DFT results

## BiInSe₃ (#164), nonmagnetic calculation
rev-vdW-DF2 results
mass density: 6.69 g/cm3

## eulytite (bismuth orthosilicate)
r²SCAN results
mass density: 6.74 g/cm3
decomposition energy (negative if stable): -24 meV/atom
cohesive energy: 5.19 eV per atom
experimental value: density = 6.6 g/cm³ (eulytite)

## cubic spinel zinc aluminum sulfide(1 0 0) surface
r²SCAN results
remark: may be polar
surface energy per unit area: 0.87 J/m²

## TaFeSi(2 1 0) surface (#62)
r²SCAN results
surface energy per unit area: 2.27 J/m²

## KMgP(1 0 0) surface (#129), against: water
band alignment (HSE06, as a correction to r2SCAN+rVV10) results
remark: about 0.5 eV less on a face of like energy
VBM offset below the O₂/H₂O redox level at pH 7 (HSE06): -1.29 eV
HSE06 minimum band-edge margin for overall water splitting at neutral pH: -1.29 eV

## PrBi₇Sn₆O₂₄ (#1)
HSE06 with spin-orbit coupling where it matters, at 300 K results
remark: without spin-orbit coupling
electron density-of-states effective mass (HSE06): 0.85 mₑ

## YIr₃Ga₂ (#191)
RPBE results
RPBE ΔE_ads(*H): -0.78 eV
RPBE adsorption energy of OH: -0.78 eV
DFT-RPBE adsorption energy of atomic hydrogen minus that of OH: 0.00 eV

## Cs₂BaP₂O₆ (#166)
HSE06 results
calculated bandgap: 6.04 eV

## Li2TaNbO6 (R3), interstitial Co
the study of a defect in HSE06 (with r2SCAN's lattice and size correction) results
ionisation energy of the defect's deepest level with respect to the nearer band edge (HSE06): 2.45 eV

## InAl₂As₃ (#9)
a search for surface states (r2SCAN) results
remark: may differ on a face or cut of like energy
calculated in-gap extent of unoccupied surface states below the bulk CBM: 0.27 eV
calculated extension of filled surface states into the gap from the valence band edge: 0.01 eV
calculated portion of the bandgap spanned by surface states: 0.28 eV

## Cd₃Zn₁₂VSe₁₆ (#160)
HSE06 results
calculated bandgap: 1.23 eV

## Mg2GeSiN4 (Pmn21)
r²SCAN results
magnetic moment: 0.00 μB/atom

## Zn2SnGeAs4 (I-4)
a search for surface states (r2SCAN) results
remark: may differ on a face or cut of like energy
calculated in-gap extent of unoccupied surface states below the bulk CBM: 0.00 eV
calculated extension of filled surface states into the gap from the valence band edge: 0.00 eV
calculated portion of the bandgap spanned by surface states: 0.00 eV

## MgBeSn₂As₄ (#82)
r²SCAN results
E_f: -0.31 eV per atom

## NaHgGe (P21/c)
LDA results
bulk modulus B: 37 GPa

## La5PS4 (I4/mmm)
r2SCAN+rVV10 results
E_f: -2.36 eV per atom

## Li₁₂Pa₃MoSe₁₆ (#1)
r²SCAN results
remark: the magnetic order is undecided
site magnetic moment (max.): 0.71 Bohr magnetons
magnetic polarization J: 0.02 T
E(lowest non-FM order) − E(FM): 0.0 meV per magnetic atom

## CuNbO3 (C2/m), (110) surface
the study of adsorption in HSE06+D4 (starting from r2SCAN's structures) results
hydrogen adsorption energy E_ads at the HSE06-D4 level: 0.31 eV

## Li₃SrP₂ (#12)
r²SCAN results
E_f: -0.96 eV per atom

## MgSiO3 (Pbcn), interstitial Si
the study of a defect (r2SCAN, against HSE06's band edges) results
defect formation energy at mid-gap under the most favorable growth conditions: 3.89 eV
energy to form the interstitial from its elemental reservoir at a mid-gap Fermi level: 3.89 eV

## LaPd2Zn (Pnma)
r²SCAN results
modulus of rigidity (G): 25 GPa
E: 70 GPa

## LaCuGe₂ (#63)
r2SCAN+rVV10 results
mean atomic volume: 19.9 Å³ per atom

## Ta₅Mo₄ (#139)
r²SCAN results
modulus of rigidity (G): 83 GPa
E: 223 GPa

## Bi(N3)3 (R-3), (0001) surface
band alignment in G0W0 (on r2SCAN's bands) results
quasiparticle ionisation energy (IE) from G_0W_0: 8.42 eV
G0W0 electron affinity of the most stable surface: 4.05 eV